Simulation summary

Y5Fe2B6 (R-3m) by r²SCAN => mean spins with what they induce (Fe) 0.97 μB
Sc2RhCu (Pmma, orthorhombic) by r²SCAN => nearest neighbours (Sc–Cu) 2.75 Å, nearest neighbours (Sc–Rh) 2.77 Å
Rh3Zn2Al (Cmmm, orthorhombic) by r²SCAN => mean Bader basin volume (Rh) 17.8 Å³, mean Bader basin volume (Zn) 10.4 Å³, mean Bader basin volume (Al) 5.1 Å³
Ba2Au3GaGe4 (P-4m2, tetragonal) by r²SCAN => nearest neighbours (Au–Ge) 2.63 Å, nearest neighbours (Ga–Ge) 2.69 Å, nearest neighbours (Ba–Ge) 3.50 Å